Calculated properties

| Formula | Symmetry | System | Method | Result |
|---|---|---|---|---|
| WVSe2Te2 | - | two-dimensional crystal, uniaxial strain of +6% parallel to the shortest primitive vector | PET-MAD-S 1.6 (machine-learned potential) | strain-induced change in total energy 22.93 meV atom⁻¹; uniaxial stress as force per unit width (positive for tension) 3.396 N/m |
| W6PtAl | P-4m2 | - | GGA-PBEsol | atomic volume 15.4 Å³ per atom |